| crystal | functional | conduction band discontinuity ΔE$_c$ (positive if higher in GaTe) [eV] |
|---|---|---|
| GaTe on MoTe2 | r2SCAN+rVV10 with HSE06 band edges | 0.185 |